## Ag5Mn4Ga5CrTe15 in Cm, temperature: 300
r2SCAN meta-GGA results
four-phonon contribution to the total scattering rate of heat-carrying phonons at 300 K (BTE, r2SCAN): 19.1 %
MFP below which phonons contribute 50% of κ_lat at 300 K (r²SCAN, BTE): 67.6 nm